Calculated properties

PBE0-D3(BJ)/SMD//B3LYP-D4 run on oxidative attack of aqueous ClO⁻ on the Ge–Si bond of the Ge(SiH3)(OH)2–SiH3 cluster model of SiGe, with 3 extra water molecules treated explicitly, 1 mol L⁻¹ etchant, oxidation via a multistep mechanism (remark: this method missed its lab check) finished: Gibbs energy of the reactant complex relative to the separated reactants (25 °C) = 15.9 kJ/mol, Gibbs energy of the first transition state relative to the separated reactants (Si-O forms, 25 °C) = 37.3 kJ/mol, Gibbs energy of the intermediate relative to the separated reactants (with the bond whole, 25 °C) = 32.1 kJ/mol, Gibbs energy of the second transition state relative to the separated reactants (Ge-O forms, Ge-Si breaks and O-Cl breaks, 25 °C) = 32.5 kJ/mol, Gibbs energy of the product complex relative to the separated reactants (25 °C) = -404.3 kJ/mol
ωB97M-V/C-PCM//B3LYP-D4 run on the aqueous cleavage of the Si-N bond of Si(NH2)3-NHSiH3 (a cluster model of silicon nitride) by F⁻, 3 further explicit waters, etchant at 1 mol/L, associative path (remark: this method missed its lab check) finished: Gibbs energy of the reactant complex relative to the separated reactants (25 °C) = 31.2 kJ/mol, Gibbs energy of the first transition state relative to the separated reactants (Si-F forms, 25 °C) = 73.0 kJ/mol, Gibbs energy of the first intermediate relative to the separated reactants (adduct, 25 °C) = 48.8 kJ/mol, Gibbs energy of the second transition state relative to the separated reactants (H transfer, 25 °C) = 83.9 kJ/mol, Gibbs energy of the second intermediate relative to the separated reactants (adduct, 25 °C) = 75.1 kJ/mol, Gibbs energy of the third transition state relative to the separated reactants (Si-N breaks, 25 °C) = 94.1 kJ/mol